compound, case, functional, remark, result
gaseous ZnMe(NSi2H6), name: (disilylamido)(methyl)zinc, binary-encounter-Bethe (BEB) theory on G0W0 levels//ωB97X-D3(BJ), not checked against measurements, "electron-impact ionization rate constant (Maxwellian EEDF, T_e = 2 eV) 3.8e-16 m³/s; electron-impact ionization rate constant (Maxwellian EEDF, T_e = 3 eV) 3.3e-15 m³/s; electron-impact ionization rate constant (Maxwellian EEDF, T_e = 5 eV) 2.2e-14 m³/s; electron-impact ionization rate constant (Maxwellian EEDF, T_e = 10 eV) 1.2e-13 m³/s"
HF attack on an Al(OH)2(H2O)-PH2 cluster representing AlP with Al–P bond rupture in aqueous medium, "3 additional explicit water molecules, 1 M etchant, pathway in which the metal first binds the incoming group", DLPNO-CCSD(T)/CBS//B3LYP-D4 plus ωB97M-V/SMD solvation, "this method missed its lab check; no saddle was found, so a constrained structure stands in for it; includes the metal's uptake of water; the metal may hold too few waters", "relative Gibbs energy of TS3 (Al-P scission, 25 °C, separated reactants = 0) -99.9 kJ mol⁻¹"
the reaction CO* → C* + O* on Mo(321) precovered with 9.0 CO per nm², 1.11 nm² cell, RPBE//rev-vdW-DF2, the layer has a lower arrangement that the search missed; the surface itself rearranges; counts from the reactant's rearranged layer; the search may have missed a lower arrangement of the layer; no saddle was found on the path, "E_max(covered) − E_max(clean) along the proposed path, each referenced to the gas 0.28 eV"
CoCp2 adsorbed on Co/Si-terminated CoSi(100) precovered with 2.6 N(CH3)2 per nm², in-plane cell area 1.56 nm², RPBE//rev-vdW-DF2, the same calculation in rev-vdW-DF2 missed its lab check on clean surfaces, E_ads (negative if bound) 0.60 eV; weakening of adsorption relative to the clean surface (positive if weaker) 0.88 eV
"m-Hf0.5Zr0.5O2 (110) slab in vacuum (P21/c, 8 cation layers)", "alternating Hf and Zr planes, 3 NH3 adsorbed per 38 Å² cell on each surface", r2SCAN+rVV10, not checked against measurements; some molecules are loosely bound and turn easily; sensitive to the arrangement of H, "layer-resolved ECoN, cation layer 1 from the higher-E_vac surface 6.4; layer-resolved ECoN, cation layer 2 from the higher-E_vac surface 6.8; layer-resolved ECoN, cation layer 3 from the higher-E_vac surface 6.7; layer-resolved ECoN, cation layer 4 from the higher-E_vac surface 6.7; layer-resolved ECoN, cation layer 5 from the higher-E_vac surface 6.7; layer-resolved ECoN, cation layer 6 from the higher-E_vac surface 6.7"
elementary reaction SiH2I2* → SiHI2* + H* on the Si-terminated (111) surface of C54-phase TiSi2 at a preadsorbed Br coverage of 8.8 nm⁻², in-plane cell area 1.36 nm², r2SCAN+rVV10//rev-vdW-DF2, "the same calculation in rev-vdW-DF2 missed its lab check on clean surfaces' barriers; the surface itself rearranges; the layer rearranges into a lower form than its reference; the layer has a lower arrangement that the search missed; the barrier may be too high, as the path starts above the reactants' lowest state; counts from the reactant's rearranged layer; the top may be too high, as its layer is in a higher form than the reactant's; the search may have missed a lower arrangement of the layer; may include a further rebuilding of the surface; the layer is metastable", E_a from the adsorbed reactant 2.23 eV
"dimerized Ge(100) slab (2×1 reconstruction, one terminal H per dimer atom)", "gain peak (mostly the C-H stretch of CH2 bonded to C and N; the higher in wavenumber of 2 such) in the infrared difference spectrum (after less before, reacting groups only, field normal to the surface, 20 cm-1 line width) of the step Ge-H* + Hf(NEtMe)4 → Ge-NEtMe* + HfH(NEtMe)3, in-plane cell area of 1.3 nm²", r2SCAN+rVV10, not checked against measurements; the product may have lower forms, ΔI_IR gained per cell (equal-height single line) 5.0 km/mol
4H-SiC, "Si on the C site adjacent to a Sc substitutional on Si, 4H polytype, charge 0, spin 1/2, on the quasi-cubic site of C and the quasi-cubic site of Si, about C3v symmetry, nucleus: Sc with 4 C at 2.07 to 2.28 Å and 4 Si at 2.53 to 2.63 Å, part of the defect, 2.53 Å from the atom with the most spin", HSE06, transition-metal guests' couplings missed their lab check, isotropic component of the ⁴⁵Sc hyperfine interaction 36.9 MHz; axial anisotropic part b of the scandium-45 hyperfine tensor (A∥ = a + 2b) 27.6 MHz